First-principles data

Formula	Symmetry	Case	Method	Work function [eV]
Sr2CuFeO3S	P4/nmm	(100) surface, 3.8 Å film	PBEsol+SOC	3.78